InGaZnO₄ (amorphous), O atom (neighbours Zn at 2.00 Å (which has 4 O), In at 2.15 Å (6 O), In at 2.16 Å (6 O), In at 2.20 Å (6 O)), melt-quench model no. 2, without defects, 1 eV smearing, energy calibration from the experimental ZnO peak position by LAK with a full core hole on r²SCAN geometries (remark: such values missed their lab check; a learned potential made the glass) -> oxygen K-edge photoabsorption onset (defined by σ reaching 0.25 Mb) 531.89 eV, O K-edge absorption centroid position in the 528–548 eV window 538.44 eV, location of the 1st of 3 maxima in the O K-edge absorption cross-section 533.9 eV, photon energy of O K-edge absorption peak 2 of 3 537.7 eV, energy of the 3rd of 3 absorption maxima at the oxygen K edge 540.0 eV